According to SG4, tricopper antimonide (Pm$\bar{3}$m) has a density of states within about 0.4 eV of the Fermi level of 0.290 states/eV per atom.

At the WC level, a substitutional tellurium impurity at the antimony site in magnesium gold antimonide (MgAuSb) (I$\bar{4}$m2) (-2% (001) epitaxial strain, dopant fraction 1/8) shows a density of states within about 0.4 eV of the Fermi level of 0.210 states/eV per atom.

At the r2SCAN+rVV10 level, intermetallic PtNiCu$_3$ (C2) shows a density of states within about 0.4 eV of the Fermi level of 0.879 states/eV per atom.

At the DFT-HSE06 level, cubic palladium diselenide shows a density of states within about 0.4 eV of the Fermi level of 0.450 states/eV per atom.

At the DFT-HSE06 level, Ge substituting for C in RuCo2AlC (P4/mmm) (16.7% Ge) shows a density of states within about 0.4 eV of the Fermi level of 0.236 states/eV per atom, a spin polarisation near the Fermi level of 14.74 %, a net spin moment of the cell of 12.2 μB and a largest spin moment on one atom of 1.598 μB.

At the DFT-HSE06 level, intermetallic CaCu$_2$Al$_2$ (I4/mmm) shows a density of states within about 0.4 eV of the Fermi level of 0.394 states/eV per atom.

At the WC level, a substitutional palladium impurity at the cobalt site in CsCl-type cobalt monosilicide (1-in-16 replacement) shows a density of states within about 0.4 eV of the Fermi level of 0.689 states/eV per atom, a spin polarisation near the Fermi level of -32.41 % and a largest spin moment on one atom of 0.503 μB.

According to r2SCAN+SOC, a neutral Te vacancy (site 1 of 5) in La4BiTe7 (P-4m2) (24-atom cell) has a density of states within about 0.4 eV of the Fermi level of 0.244 states/eV per atom.

At the DFT-r2SCAN level, a substitutional molybdenum impurity at the iron site in intermetallic VFeIrRh (I$\bar{4}$m2) (1-in-8 replacement) (remark: doubtful) shows a density of states within about 0.4 eV of the Fermi level of 0.762 states/eV per atom, a spin polarisation near the Fermi level of -4.80 %, a net spin moment of the cell of 2.819 μB and a largest spin moment on one atom of 3.147 μB.

At the mBEEF level, a substitutional antimony impurity at the arsenic site (site 2 of 2) in Y$_4$SiAs$_2$Se (I$\bar{4}$m2) (1-in-8 replacement) shows a density of states within about 0.4 eV of the Fermi level of 0.142 states/eV per atom.

According to LDA (VWN), ordered Cu$_4$Sn$_{0.5}$Ge$_{0.5}$ (P422) has a density of states within about 0.4 eV of the Fermi level of 0.311 states/eV per atom.

At the DFT-HSE06 level, LaIr3Ni2 (P6/mmm) shows a density of states within about 0.4 eV of the Fermi level of 0.562 states/eV per atom.